Calculated properties

Compound & Symmetry & Case & measured & Theory & Remark & Result \\
\hline
Sr8PtSi2O14 & C2 & - & - & r²SCAN & - & modulus of rigidity 41 GPa; E 107 GPa \\
Cu3Sn & Cmcm & - & Cu3Sn (orthorhombic Cu3Ti type, Pmmn): density = 8.9 g/cm³ & r²SCAN & - & density ρ 9.15 g/cc; decomposition energy (negative if stable) 30 meV per atom; atomization energy per atom 3.71 eV atom⁻¹; density of states at the Fermi level 0.23 per eV per atom \\
Hf2PdAl3 & P6_3/mmc & - & - & r²SCAN & - & density ρ 8.93 g/cc; decomposition energy (negative if stable) -31 meV per atom; atomization energy per atom 5.28 eV atom⁻¹; density of states at the Fermi level 0.59 per eV per atom \\
NbPO4 & C2/c & - & - & r²SCAN & - & total magnetic moment per atom 0.00 μ_B/atom \\
Mn2Fe3W(PO4)6 & R3 & neutral O vacancy & - & r²SCAN+U & - & net magnetic moment of the vacancy supercell relative to the pristine supercell 0.00 μB \\
chalcopyrite CuAlSe2 & I-42d & (110) surface & - & DD-RSH-CAM, as a correction to r²SCAN+rVV10 & - & DD-RSH-CAM ionization potential 6.47 eV; electron affinity χ calculated with DD-RSH-CAM 3.39 eV \\
Zn2SiTe4 & I-42m & - & - & G0W0 with spin-orbit coupling & - & calculated E_gap 2.07 eV \\
Pr2ScSi2 & P4/mbm & - & - & r²SCAN & 4f moments left out; the magnetic order is undecided & maximum local moment m_max 0.15 μB; magnetisation μ0M 0.04 T; Fermi-level spin polarization magnitude 14 %; lowest energy among non-FM spin configurations, referenced to FM 4 meV per magnetic atom \\
Cd3ZnS4 & P-43m & (100) surface & - & r²SCAN+rVV10 & - & γ_surf 0.78 J/m2 \\
β-CuSe & - & - & formation enthalpy = -36.8 kJ/mol, or -0.1907 eV/atom (β, 298 K) & r²SCAN & - & ΔHf -0.19 eV atom⁻¹ \\
Rb2Fe2TiMo6O24 & P-1 & - & - & r²SCAN+U & - & modulus of rigidity 17 GPa; E 42 GPa \\
ErVO4 & I4_1/amd & (100) face & - & r²SCAN & - & γ_surf 0.66 J/m2 \\